* YAuO₂ in P6₃/mmc, +3% biaxial strain in the (0001) plane: PBE total (electronic + ionic) dielectric constant 13.8
* vanadium pentasulfide in I4/mmm, at 1.5 GPa: PET-MAD-S 1.6 (machine-learned potential) volume per atom 27.9 Å³ per atom
* SnSSe, sheet: PBE (remark: doubtful) E_vac − E_CBM 5.43 eV
* WSiC₂ in P-4m2: vdW-DF-cx volume per atom 12.0 Å³ per atom